First-principles data

According to DFT-PBEsol, the (110) surface of ZrPd2Ag [P4/mmm] (9.7 Å film) has a calculated band gap E$_g$ of 0.0 eV. According to rVV10, a (100) slab of orthorhombic TiSi [Cmmm] (16.2 Å film) has a calculated band gap E$_g$ of 0.0 eV. In experiments on bulk TiSi (Pnma), the band gap is 0 eV (metallic, no gap). At the optPBE-vdW level, a (100) slab of orthorhombic AgSbS$_2$ [Pnma] (12.4 Å film) shows a calculated band gap E$_g$ of 0.6 eV. Experimentally, bulk AgSbS2 (phase not stated) has a band gap of 1.72 eV. At the optPBE-vdW level, orthorhombic Mo$_9$Nb$_2$Ta [Immm] shows a calculated band gap E$_g$ of 0.0 eV. According to DFT (LDA), a (100) slab of orthorhombic Ir$_2$Ti [Cmmm] (7.7 Å film) has a calculated band gap E$_g$ of 0.0 eV. According to DFT (r2SCAN), Cd4Si3GeP4As4 [P1] has a calculated band gap E$_g$ of 1.3 eV. According to PBE0@PBE, a sheet of In6TeS3Se2 [Cm] (1 layer) has a calculated band gap E$_g$ of 2.8 eV. According to DFT-PBEsol, a (110) slab of cubic MnCs$_2$Br$_6$ [Fm$\bar{3}$m] (11.2 Å film) has a calculated band gap E$_g$ of 0.7 eV. According to DFT-PBEsol, the (001) surface of Mg5YAg6 [P2/m] (21.3 Å film) has a calculated band gap E$_g$ of 0.0 eV. According to DFT (LDA), a (110) slab of tetragonal Cu$_7$Ag$_2$ [I4/mmm] (5.8 Å film) has a calculated band gap E$_g$ of 0.0 eV. According to DFT (r2SCAN), rhombohedral InYSe$_2$ [R3m] has a calculated band gap E$_g$ of 0.9 eV. At the hybrid DFT (HSE06) level, CdAtCl [C2] shows a calculated band gap E$_g$ of 3.1 eV. At the hybrid DFT (HSE06) level, a film, in (100) orientation, of SnInAu$_2$ (about 8 Å thick ({11-20} on the underlying hexagonal axes), with Ag for the outermost In) shows a calculated band gap E$_g$ of 0.0 eV. According to HISS+SOC, a (100) slab of tetragonal ZnRh$_2$Ta [I4/mmm] (8.1 Å film) has a calculated band gap E$_g$ of 0.0 eV. At the GW (G0W0 from r²SCAN) level, rhombohedral SnGa$_2$CaO$_6$ [R$\bar{3}$] shows a calculated band gap E$_g$ of 5.4 eV. According to hybrid DFT (HSE06), monoclinic MoNb$_6$ [C2/m] has a calculated band gap E$_g$ of 0.0 eV. At the DFT (r2SCAN) level, a (010) slab of monoclinic Ni$_2$PdGe$_2$ [Pm] (12.9 Å film) shows a calculated band gap E$_g$ of 0.0 eV. According to HISS, a film, in (110) orientation, of Co$_2$Ir$_3$W (about 8 Å thick (on the ordered crystal's own axes), with Ni for the outermost Co) has a calculated band gap E$_g$ of 0.0 eV. According to DFT (r2SCAN), a (100) slab of monoclinic Mo$_6$WNb$_2$ [C2/m] (6.1 Å film) has a calculated band gap E$_g$ of 0.0 eV. At the DFT-PBEsol level, wurtzite AlN [P63mc] shows a calculated band gap E$_g$ of 4.1 eV. In experiments on it, the band gap is 6.28 eV (wurtzite, 300 K). At the hybrid DFT (HSE06) level, MgTl2SiTe4 [I-42m] shows a calculated band gap E$_g$ of 1.2 eV. At the r²SCAN+D3(BJ) level, a sheet of NiTa2Se6 [C2/m] (1 layer) shows a calculated band gap E$_g$ of 0.0 eV. At the HSE06+D3(BJ) level, monoclinic ReW$_2$S$_4$Se$_2$ [Cm] shows a calculated band gap E$_g$ of 0.0 eV. At the hybrid DFT (HSE06) level, tetragonal FeRu$_3$Sc$_4$ [I4/mmm] shows a calculated band gap E$_g$ of 0.0 eV. At the hybrid DFT (HSE06) level, cubic AgAuSb [F$\bar{4}$3m] shows a calculated band gap E$_g$ of 0.0 eV. At the hybrid DFT (HSE06) level, the (11-20) surface of SrCa2N2 [P-3m1] (9.8 Å film) shows a calculated band gap E$_g$ of 1.3 eV. According to hybrid DFT (HSE06), the (010) surface of Sc2S3 [Fddd] (5.1 Å film) has a calculated band gap E$_g$ of 2.7 eV. As measured, bulk Sc2S3 (Fddd) has a band gap of 2.8 eV. At the GAM level, a (110) slab of tetragonal Pt$_2$Co [I4/mmm] (7.6 Å film) shows a calculated band gap E$_g$ of 0.0 eV. According to DFT-PBEsol, orthorhombic Ni$_3$La$_3$Ge$_2$ [Cmcm] has a calculated band gap E$_g$ of 0.0 eV. According to HSE03, a film, in (101) orientation, of Cu$_4$Ni$_2$Y (about 8 Å thick (on the ordered crystal's own axes)) has a calculated band gap E$_g$ of 0.0 eV. According to hybrid DFT (HSE06), a (110) slab of cubic LiCsSeO$_4$ [F$\bar{4}$3m] (8.6 Å film) has a calculated band gap E$_g$ of 5.6 eV. According to DFT-PBEsol, the (001) surface of Sc3SeS2 [Immm] (5.6 Å film) has a calculated band gap E$_g$ of 0.0 eV.